the gas-phase ligand exchange Rh(MeCp)(chd) + AlCl3 → Rh(chd)Cl + Al(MeCp)Cl2 (chd: 1,3-cyclohexadiene) was studied in PW6B95-D3(BJ)//ωB97X-D3(BJ) (remark: not checked against measurements; one step's saddle wasn't found in DFT), where its singlet TS enthalpy at 298 K with respect to the isolated reactants (step 1 of 2) equals -22.6 kJ/mol.
the gas-phase protolysis YCp3 + N2H4 → Y(NH2NH)Cp2 + CpH was studied in ωB97X-D3(BJ), where its activation entropy ΔS‡ at 298 K and 1 bar for the singlet pathway from isolated reactants equals -162.3 J/(mol K) and its zero-point energy correction to the activation enthalpy from separated reactants (singlet pathway) equals -13.2 kJ/mol.
Within ωB97M-V/SMD//B3LYP-D4, the cleavage of the Si-H bond in SiH(OH)₂-H by aqueous F⁻ (3 additional explicit water molecules, 1 M etchant, associative mechanism) (remark: this method missed its lab check) is found to have an electronic energy of the post-reaction complex with respect to the separated reactants of -104.8 kJ/mol.
Ta at the coincidence interface of Rh(111) with two sheets of graphene (0.81 nm² per solute atom, 13:16 coincidence of surface unit cells, 13.9° in-plane rotation, strain in graphene of -1.6% and -1.6%) was studied in r2SCAN+rVV10 (remark: not checked against measurements; an idealized interface, with no sites tried inside the graphene; the host has moments that may be an artifact), where its free-surface segregation energy from a substitutional site in bulk Rh (negative if bound) (solute on the graphene fracture surface) equals 8.91 eV.
Within LAK on r2SCAN geometries, an H atom (neighbours Ga at 1.64 Å (which has 4 O), Zn at 1.73 Å (4 O); nearest O at 2.48 and 2.54 Å) at an O vacancy with one H 2.9 Å away (charge 0; as H on metal; the missing O was bonded to 1 Ga and 3 Zn; the metals nearest to the vacant site are Zn at 1.7 Å, Zn at 1.9 Å, Ga at 3.4 Å, Zn at 3.4 Å and Ga at 3.6 Å) in Ga-Zn-O in the amorphous phase (Ga:Zn at. ratio 1:2) (remark: a learned potential made the glass; this form is never the stable one in HSE06) is found to have a s-orbital spin population in the atom's PAW sphere of 0.003 electrons.
a shorted capacitor of wurtzite AlN (0001) between Pt(111) electrodes (8 cation planes thick, fcc Pt strained to fit the film, abrupt single-domain model, with 1/3 N added for each outermost cation at its top interface, polarized away from the top interface) was studied in RPBE on r2SCAN+rVV10 geometries (remark: not checked against measurements; an electrode reconstructed; an electrode reconstructed in the reference capacitor), where its n-type Schottky barrier shift at the top interface with respect to the stoichiometric case equals -0.83 eV.
Within DFT-r2SCAN, Ca on Al's site next to Ca on Al's site in alpha-Al2O3 (space group R-3c) (in its lowest form at each charge) (remark: not checked against measurements) is found to have a relaxation volume of the defect with charge 0 of 25.0 Å3, a slope of the defect formation energy versus biaxial strain in the (001) plane (tensile positive) for charge state 0 of -763 meV/%, a strain derivative of the defect formation energy for uniaxial stress along [100] (tensile strain positive), charge state 0, minimum over defect orientations of -332 meV/% and a rate of change of the formation energy with uniaxial-stress tensile strain along [100], q = 0, highest value over orientations of -217 meV/%.
Within DFT-PBEsol, an α-In₂Se₃-structured AlInSe₂Te monolayer ordered Se-Al-Te-In-Se from its bottom face (the polar form is the one with its fourfold metal below, in a form with sixfold metals and the middle anion off-centre, on the polar form's lattice) (remark: not checked against measurements; rough, as the gap is nearly or fully closed; the gap closes away from the polar form, so it's sensitive to the k-mesh; the polar form is unstable) is found to have a total energy referenced to the polar state of -147.86 meV per 5-atom cell.
Within transition-state theory on r2SCAN+rVV10, the etch step (*Ge)(*GeH)2GeBr + HF(g) → (*Ge)(*GeH)GeBrF + *GeH2 (HF breaking the Ge-Ge chain bond) on Ge(110) with a single hydrogen atom chemisorbed on each first-layer germanium atom (1.36 nm² surface cell) (remark: this method missed its lab check on barriers) is found to have a log10(r/s⁻¹) for barrier crossing per vacant site from the gas at 1 Torr and 25 °C of -31.4, a log10(r/s⁻¹) for barrier crossing per vacant site from the gas at 1 Torr and 250 °C of -16.6, a log10(r/s⁻¹) for barrier crossing per vacant site from the gas at 1 Torr and 600 °C of -8.5, a base-10 logarithm of the first-order rate constant in s⁻¹ for reaction of the adsorbed reactant at 25 °C of -26.6, a base-10 logarithm of the first-order rate constant in s⁻¹ for reaction of the adsorbed reactant at 250 °C of -10.0 and a base-10 logarithm of the first-order rate constant in s⁻¹ for reaction of the adsorbed reactant at 600 °C of -1.2.
Within r2SCAN+rVV10//rev-vdW-DF2, the decomposition of surface-bound Al(CH₂CHCH₂)(C₂H₅) to surface-bound Al(C₂H₅) and CH₂CHCH₂ on aluminum-terminated Ni₂Al₃(10-11) (remark: this method puts whole depositions too far uphill) is found to have a reaction energy with each species adsorbed separately of -0.44 eV.
The point defect Pt_{Si} in 4H-silicon carbide (4H polytype, charge +1, spin 1/2, on the hexagonal site of Si, about Cs symmetry, nucleus: Pt with 4 C at 2.01 to 2.07 Å, part of the defect and with the most spin) was studied in r2SCAN on HSE06 geometries, where its spin-up minus spin-down electron count in the atom's Voronoi cell equals 0.296 electrons.
An O atom (bonded to 2 In and 2 Zn; to 1 In and 2 Zn without the defect; 3.11 Å from the defect) at an O vacancy (charge 0; the missing O was bonded to 2 In and 2 Zn; nearest metals In at 1.4 Å, Zn at 1.7 Å, In at 2.6 Å, Zn at 2.7 Å and Zn at 3.0 Å) in amorphous In-Zn oxide (In:Zn = 1:1) was studied in LAK on r2SCAN geometries (remark: such values missed their lab check; a learned potential made the glass; it may ionize in a larger cell), where its electric quadrupole coupling constant C_Q of the O-17 nucleus equals 1.43 MHz.